Computed values

| Formula | Space group | Case | Functional | Result |
|---|---|---|---|---|
| PtAu3 | P-6m2 | (11-20) surface, 7.0 Å film | r2SCAN meta-GGA | electron work function 5.11 eV |
| CdZn3Se2Te2 | #8 | - | GGA-PBEsol | polycrystalline transverse sound velocity 1.959 km/s; Debye temperature from elastic constants 219.1 K |
| Zn11CdS2Se10 | #1 | close pair | PET-OMAD-S (machine-learned potential) | pairwise interaction energy ΔE_int (positive = repulsive) -0.032 eV |
| GaAl2As2Sb | #44 | - | HSE06 hybrid DFT | calculated minimum direct energy gap 1.696 eV |